* baddeleyite-type hafnium(IV) oxide, Ni incorporated on the Hf sublattice (Ni(Hf)), total magnetic moment 1 μB for q = -1 and 2 μB for q = -2: HSE06 (remark: the spin is unsure; such values missed their lab check) relaxation energy (charge -1, from the geometry of charge -2) 1.06 eV, Huang Rhys factor (charge -1, from the geometry of charge -2) 22, effective phonon energy (charge -1, along the -1/-2 configuration coordinate) 42 meV, relaxation energy (charge -2, from the geometry of charge -1) 1.27 eV, Huang Rhys factor (charge -2, from the geometry of charge -1) 30, effective phonon energy (charge -2, along the -1/-2 configuration coordinate) 38 meV